First-principles data

With HSEsol+SOC, we obtain for the (110) orthorhombic In₂IrBa surface (No. 63) (12.3 Å thick film) (remark: doubtful: it includes the strain energy of another functional's geometry) an E_surf of 1.03 J m-2.

Calculations on the (110) tetragonal Al₄Y₅La surface (No. 123) (10.0 Å thick film) with DFT (r2SCAN) yield an E_surf of 1.06 J m-2.

Calculations on monoclinic V₃Se₂S₂ (No. 8) with MACE-MPA-0 (machine-learned potential) yield a cell volume per atom of 16.8 Å³/atom.

With BLYP, we obtain for orthorhombic Zn₃PbSSe₃ (No. 25) a cell volume per atom of 27.3 Å³/atom.

With DFT (r2SCAN), we obtain for the N_O defect (site 5 of 7) in triclinic BaH₂SiP₄O₁₄ (No. 2) (7.14% N-doped) a net spin magnetic moment per cell of 1 Bohr magnetons.

Calculations on the (001) monoclinic Pd₅Fe₂ surface (No. 15) (3.5 Å thick film) with HISS (remark: doubtful: it includes the strain energy of another functional's geometry) yield an E_surf of 1.57 J m-2.

Calculations on the (10-10) surface of Pd3AgCu2 (P-3m1) (7.1 Å film) with r²SCAN+SOC yield a density of states within about 0.2 eV of the Fermi energy of 0.626 states/eV per atom.

Calculations on the Er_Gd defect (site 2 of 2) in cubic Gd₂O₃ (1 of 16 replaced) with r²SCAN0 yield a calculated electronic gap between occupied and empty levels of 6.060 eV, a net spin magnetic moment per cell of 108 Bohr magnetons and a maximum local spin moment of 6.897 Bohr magnetons.

With mTASK, we obtain for the (100) tetragonal PtLi₂F₆ surface (No. 136) (9.3 Å thick film) a conduction band minimum below the vacuum level of 7.50 eV.

Calculations on the (010) monoclinic SnMg₃SrN₄ surface (No. 8) (6.9 Å thick film) with hybrid DFT (HSE06) yield a calculated band gap of 0.93 eV.

With DFT (r2SCAN), we obtain for the (101) tetragonal Sc₅Si₃ surface (No. 140) (7.1 Å thick film) an E_surf of 1.36 J m-2.

With DFT (r2SCAN), we obtain for the (112̄0) hexagonal Au₂InSb surface (No. 187) (4.3 Å thick film) a calculated band gap of 0.00 eV.

Calculations on monoclinic Gd₆AsO₈ (No. 8) (near configuration) with DFT (PBEsol) yield a net spin magnetic moment per cell of 84 Bohr magnetons and a maximum local spin moment of 6.867 Bohr magnetons.

Calculations on the Se_Br defect in cubic VCs₂Br₆ (No. 225) (1 of 24 replaced) with DFT (PBEsol) yield a density of states within about 0.4 eV of the Fermi energy of 0.414 states/eV per atom, a spin polarisation of the electronic states near the Fermi level of 82.94 %, a net spin magnetic moment per cell of 3 Bohr magnetons and a maximum local spin moment of 1.043 Bohr magnetons.

Calculations on the (010) orthorhombic Zn₄MgSe₄Te surface (No. 44) (6.1 Å thick film) with DFT (LDA) yield an ionization potential (IP) of 5.51 eV.

Calculations on a film, in (010) orientation, of ordered Sr₀.₅Ca₀.₅Ga (~8 Å thick, indexed on the ordered crystal's axes) with TM yield a density of states within about 0.2 eV of the Fermi energy of 0.629 states/eV per atom.

With M06-SX, we obtain for tetragonal Ag₂BeSiSe₄ (No. 82) a calculated largest spacing between adjacent energy levels near the Fermi level of 2.693 eV and a calculated electronic gap between occupied and empty levels of 2.693 eV.

With DFT (PBEsol), we obtain for BaSrCaAg3O6 (Cm) (remark: doubtful: the cell and its end members may not have kept one structure) a mixing energy relative to BaSr₂Ag₃O₆ and BaCa₂Ag₃O₆ in the C2/m structure of 0.643 meV atom⁻¹.

Calculations on rhombohedral CuRbCs₄Sb₂ (No. 166) with DFT (r2SCAN) yield a length of lattice vector a of 6.453 Å and a cell length c of 29.43 Å.

With PET-MAD-S 1.6 (machine-learned potential), we obtain for the Ag_Al× defect (site 2 of 3) in tetragonal Al₄Ag₃AuSr₂ (No. 115) (30-atom supercell, referenced to the pure elements) an E_form of 0.44 eV.

With DFT (r2SCAN), we obtain for the Bi_Pb defect (4-fold site) in hexagonal Pb₇F₁₂Br₂ (No. 174) (1 of 14 replaced) a length of lattice vector a of 10.48 Å, a cell length c of 3.922 Å, an average of the 4 shortest interatomic distances from the doping site of 2.299 Å and a relative change in volume per atom of 0.528 %.

With HISS, we obtain for a two-dimensional structure of monoclinic Pt₃HfS₈ (No. 12) (1 ML) a calculated band gap of 2.42 eV.

Calculations on the (100) tetragonal V₈N surface (No. 136) (4.3 Å thick film) with r²SCAN+rVV10 yield a WF of 4.70 eV.

Calculations on tetragonal ScMg₄Ca₃ (No. 123) with hybrid DFT (HSE06) yield a density of states within about 0.4 eV of the Fermi energy of 0.690 states/eV per atom.

Calculations on the (100) orthorhombic ZnHgSeTe surface (No. 31) (4.3 Å thick film) with r²SCAN+SOC yield a conduction band minimum below the vacuum level of 3.61 eV.

Calculations on a neutral Bi vacancy in Bi2InSe4Cl (C2/m) (24-atom cell, from the pure elements) with rev-vdW-DF2 (remark: doubtful: it includes the strain energy of another functional's geometry) yield an E_form of 3.41 eV.

Calculations on orthorhombic Al₂PtBa (No. 63) with DFT (PBEsol) yield a lowest optical phonon frequency at Γ (imaginary shown as negative) of 56.77 cm-1.

Calculations on a film, in (001) orientation, of NiIr₂Ge₄ (~11 Å thick, indexed on the ordered crystal's axes) with DFT (r2SCAN) yield a WF of 4.75 eV.

Calculations on Ta4Se3S3 (Pm) with PET-OMat-S (machine-learned potential) yield a formation energy from the elements of -0.86 eV per atom.

With DFT (PBEsol), we obtain for orthorhombic AlZn₂NO₂ (No. 36) a cell volume per atom of 11.3 Å³/atom.

With r²SCAN+rVV10, we obtain for the Os_Fe defect in tetragonal Fe₄CeB₄ (No. 86) (12.5% Os-doped) a calculated electronic gap between occupied and empty levels of 0.115 eV.

Calculations on the (001) cubic ZrCdF₆ surface (No. 225) (12.7 Å thick film) with hybrid DFT (HSE06) yield a calculated min. direct gap of 7.665 eV.